Calculated properties

Within r²SCAN+rVV10, orthorhombic Rb$_{2}$LiSrCl$_{5}$ (Cmc2$_{1}$) is found to have an electron DOS mass m$_{de}$ of 0.48 m_0, an effective density of states in the conduction band at 300 K of 8.4e+18 per cm³, a spacing of the two lowest CBs of 0.08 eV, an effective mass of holes of 11 m_0, a hole DOS effective mass of 10 m_0 and an effective density of states in the valence band at 300 K of 8e+20 per cm³.
Within r²SCAN+rVV10, hexagonal NaCaBi (P$\bar{6}$2m) is found to have an electron DOS mass m$_{de}$ of 0.10 m_0, an effective density of states in the conduction band at 300 K of 8.1e+17 per cm³, a spacing of the two lowest CBs of 0.60 eV, an effective mass of holes of 0.41 m_0, a hole DOS effective mass of 0.70 m_0 and an effective density of states in the valence band at 300 K of 1.5e+19 per cm³.
trigonal CsRu(PO$_{4}$)$_{2}$ (P$\bar{3}$) was studied in DFT (r2SCAN), where its electron DOS mass m$_{de}$ equals 6.9 m_0, its effective density of states in the conduction band at 300 K equals 4.6e+20 per cm³, its gap to the next-higher conduction band in the same spin channel equals 0.16 eV, its effective mass of holes equals 5.4 m_0, its hole DOS effective mass equals 5.5 m_0 and its effective density of states in the valence band at 300 K equals 3.2e+20 per cm³.
rhombohedral NaPbIn$_{2}$Br$_{6}$ (R3) was studied in r²SCAN+rVV10, where its electron DOS mass m$_{de}$ equals 4.5 m_0, its effective density of states in the conduction band at 300 K equals 2.4e+20 per cm³, its gap to the next-higher conduction band in the same spin channel equals 1.81 eV, its effective mass of holes equals 1.0 m_0, its hole DOS effective mass equals 1.3 m_0 and its effective density of states in the valence band at 300 K equals 3.7e+19 per cm³.